DFT results

rhombohedral In2Al3As2Sb3 (R3m), (0001)-plane biaxial strain: -1.5%; GW (G0W0@r2SCAN); calculated minimum vertical band gap 1.213 eV
tetragonal MgHfN2 (I4_1/amd); hybrid DFT (HSE06); calculated minimum vertical band gap 1.805 eV
monoclinic SnCl3 (C2/m); PBEsol+D3; calculated minimum vertical band gap 2.347 eV
tetragonal LaTaO4 (I4_1/amd); PBEsol0; calculated minimum vertical band gap 6.777 eV
GaAl2P2As (P3m1), +2.25% biaxial strain in the (0001) plane, other dimensions held; M06-SX; calculated minimum vertical band gap 2.232 eV
rhombohedral ZrS2 (R-3m), external pressure of 0.5 GPa; HSEsol; calculated minimum vertical band gap 2.333 eV
CdY2SiO6 (R-3), on the lattice of CdLa2SiO6; hybrid DFT (HSE06); calculated minimum vertical band gap 5.168 eV
trigonal RbCdBiF6 (P312); DFT (r2SCAN); calculated minimum vertical band gap 5.193 eV
rhombohedral Ce3P4 (R-3m); hybrid DFT (HSE06); calculated minimum vertical band gap 0.409 eV
monoclinic PdSeO4 (C2/c); DFT (r2SCAN) (remark: doubtful: it relaxed to a cell whose proportions differ from the given one's by over 8%); calculated minimum vertical band gap 1.798 eV
monoclinic InAl3N4 (Pm); PBE0@PBE; calculated minimum vertical band gap 4.014 eV
Pb4MgSe2Te3 (R3m); hybrid DFT (HSE06); calculated minimum vertical band gap 1.025 eV